[r2SCAN] orthorhombic ZrSi2 (zirconium disilicide) (Cmcm), substitutional Pt (Pt_Zr) in the off-centre configuration (remark: not checked against measurements): formation energy relative to the most stable Pt site in the extreme Zr-rich limit, where a native defect has zero formation energy = 3.91 eV, formation energy relative to the most stable Pt site in the extreme Si-rich limit, where a native defect has zero formation energy = 0.00 eV, formation energy relative to the most stable Pt site, at the midpoint of the chemical potential range = 1.56 eV
[RPBE] hexagonal VSi2 (vanadium disilicide) (P6_222), Pt atom occupying a Si lattice site (remark: not checked against measurements): formation energy relative to the most stable Pt site in the extreme V-rich limit, where a native defect has zero formation energy = 0.00 eV, formation energy relative to the most stable Pt site in the extreme Si-rich limit, where a native defect has zero formation energy = 3.56 eV, formation energy relative to the most stable Pt site, at the midpoint of the chemical potential range = 1.13 eV